According to HSE, Ga4Co2Hf3 (P-6, hexagonal) has a bulk modulus of 151 GPa.